Calculated properties

Compound	Case	Method	Remark	Result
w-Al<sub>0.75</sub>Sc<sub>0.25</sub>N:Gd with Gd at 12.5% of cation sites	no applied stress, one quasirandom Al<sub>30</sub>Sc<sub>12</sub>Gd<sub>6</sub>N<sub>48</sub> supercell, single-domain homogeneous reversal by way of the h-BN-type structure	r²SCAN	not checked against measurements	switching barrier 145.2 meV per formula unit; energy of the reversed state relative to the start, with the dopants left in place 9.8 meV per formula unit
an isolated pair of neutral C and Fe atoms	lowest electronic state found, classical scattering by the repulsive part of the potential, by centre-of-mass energy	scalar-relativistic ωB97M-V	not checked against measurements	momentum-transfer cross section (at 100 eV) 1.77 Å²; momentum-transfer cross section (at 300 eV) 1.06 Å²; momentum-transfer cross section (at 1000 eV) 0.491 Å²; momentum-transfer cross section (at 3000 eV) 0.201 Å²
low-density a-InGaZnO<sub>4</sub> (ρ = 5.24 g/cm³)	Zn atom (bonded to 4 O; 3.04 Å from the defect) at interstitial H (charge -1; as a hydroxyl; nearest metals Zn at 2.5 Å, In at 2.7 Å, In at 2.9 Å, Zn at 3.0 Å and In at 3.4 Å)	r²SCAN	such values missed their lab check; a learned potential made the glass; the structure isn't a minimum in HSE06; it may ionize in a larger cell; metals trap two of the electrons, and in HSE06 such forms are almost never as stable as charge +1	quadrupole coupling C_Q of ⁶⁷Zn 32.5 MHz; field-gradient asymmetry η 0.79
intermediate in the oxidative addition reaction RuCl₂(CO)₂ + H₂ → RuH₂Cl₂(CO)₂ in the gas phase	singlet, with both the reactant and the product bonds	PBE0-D3(BJ)//ωB97X-D3(BJ)	not checked against measurements	enthalpy at 298 K relative to the separated reactants -28.3 kJ/mol